Task: estimate the r²SCAN result for a (31-2)-oriented surface of Co8Pt3 [C2/m, monoclinic].
Answer: E_vac − EF 5.02 eV